Calculated properties

* hydroxylated monoclinic HfO2(-111), with 2.3 terminal OH and 2.3 bridging OH per nm², MoO2Cl2 adsorbed on a full inhibitor layer of butanethiol (bound by BuSH + OH* → C4H9S* + H2O; 3.8 per nm²), 1.31 nm² cell: optB88-vdW//r2SCAN+rVV10 (remark: not checked against measurements) adsorption energy of the intact molecule, negative when bound -1.13 eV